## surface reaction Ru(cyclo[CH2CHCHCHCHCH])(CO)3_ads → Ru(CO)3_ads + cyclo[CH2CHCHCHCHCH]_ads on Ru(10-11)
harmonic transition-state theory on RPBE//rev-vdW-DF2 results
remark: a ligand is bound by another atom than usual; the barrier may be too low, as DFT didn't follow the whole path; the barrier may be far too high, as the path may not begin at the reactant's lowest pose
log10(k_rev/s⁻¹) at 300 °C, per site at unit coverages: 8.3

## reaction CoCl2* + Si* → CoCl* + SiCl* on Co/Si-terminated CoSi(100) precovered with 13.7 Si per nm², lateral cell area: 1.17 nm²
harmonic transition-state theory on rev-vdW-DF2 results
remark: this method missed its lab check on clean surfaces' barriers; the surface itself rearranges; the layer rearranges into a higher form than its reference, and a lower one may exist; the barrier may be too high, as the path starts above the reactants' lowest state; a lower path, on which other bonds change too, may exist; the path may rise further; the barrier may be too low, as DFT didn't follow the whole path; only an estimate, as no saddle converged
log10(k_rev/s⁻¹) at 300 °C, per site at unit coverages: -5.3

## cleavage of SiH4* into SiH3* and H* on CsCl-structured RuSi(110) with Ru/Si termination and 8.2 preadsorbed Cl per nm², lateral cell area: 0.97 nm²
harmonic transition-state theory on RPBE//rev-vdW-DF2 results
remark: the surface itself rearranges; the layer rearranges into a lower form than its reference; the layer has a lower arrangement that the search missed; the layer rearranges into a higher form than its reference, and a lower one may exist; the search may have missed a lower arrangement of the layer
log10(k_rev/s⁻¹) at 300 °C, per site at unit coverages: 10.7

## Rh(cyclo[CCH2CH2CHCHCH2CH2CH])* → Rh* + cyclo[CCH2CH2CHCHCH2CH2CH]* on Rh(211) with 15.0 O/nm² preadsorbed, lateral cell area: 1.07 nm²
harmonic transition-state theory on RPBE//rev-vdW-DF2 results
remark: the surface itself rearranges; the layer rearranges into a higher form than its reference, and a lower one may exist; the search may have missed a lower arrangement of the layer; a lower path may have been missed; only an estimate, as no saddle converged
log10(k_rev/s⁻¹) at 300 °C, per site at unit coverages: 2.3

## reaction CH3* → CH2* + H* on Si-terminated Mo3Si(110) precovered with 7.4 CH3 per nm², lateral cell area: 1.35 nm²
harmonic transition-state theory on r2SCAN+rVV10//rev-vdW-DF2 results
remark: the same calculation in rev-vdW-DF2 missed its lab check on clean surfaces' barriers; the layer rearranges into a lower form than its reference; the layer has a lower arrangement that the search missed; the barrier may be too high, as the path starts above the reactants' lowest state
log10(k_rev/s⁻¹) at 300 °C, per site at unit coverages: 6.9